Simulation summary

When a polar o-phase (Pca21) HfO2 (011) film with 8 layers of metal ions and vacuum on both sides (polar axis c, with 1 × (O replaced by N on the positive face and H⁺ added on the negative face) per 37 Å² cell) is calculated with r2SCAN+rVV10 (remark: not checked against measurements), the mean bond length of oxygen with 2 cation neighbours on the negatively polarised face is 2.05 angstrom, the average Bader charge of 2-fold cation-coordinated oxygen at the negatively polarized surface is -1.31 e, the mean bond length of oxygen with 3 cation neighbours on the negatively polarised face is 2.11 angstrom, the average Bader charge of 3-fold cation-coordinated oxygen at the negatively polarized surface is -1.31 e, the mean bond length ⟨d⟩ between OH and its 2 cation neighbours on the face with negative bound charge is 2.19 angstrom and the average Bader charge of OH coordinated to 2 cations on the negatively polarized surface is -0.71 e.
When a vacuum-separated Hf0.5Zr0.5O2 (110) slab containing 7 cation layers and constructed from the monoclinic structure (space group P21/c) (Hf and Zr in alternate planes, bare) is calculated with r2SCAN+rVV10 (remark: not checked against measurements), the average bond length of 2-fold coordinated O at the surface with the lower vacuum level is 1.99 angstrom, the average Bader charge Q_B of oxygen with 2 neighbouring cations at the face where the vacuum level is lower is -1.24 e, the average bond length of 3-fold coordinated O at the surface with the lower vacuum level is 2.11 angstrom and the average Bader charge Q_B of oxygen with 3 neighbouring cations at the face where the vacuum level is lower is -1.31 e.
When a polar o-phase (Pca21) ZrO2 (110) film with 8 layers of metal ions and vacuum on both sides (polar axis c, at -3% biaxial strain, bare) is calculated with r2SCAN+rVV10 (remark: not checked against measurements; it may have no barrier to the lower form; only metastable), the ⟨d_M–O⟩ for μ_2-O at the higher-E_vac surface is 2.06 angstrom, the mean Bader charge on O atoms coordinated to 2 cations on the higher-vacuum-level face is -1.25 e, the ⟨d_M–O⟩ for μ_3-O at the higher-E_vac surface is 2.14 angstrom and the mean Bader charge on O atoms coordinated to 3 cations on the higher-vacuum-level face is -1.30 e.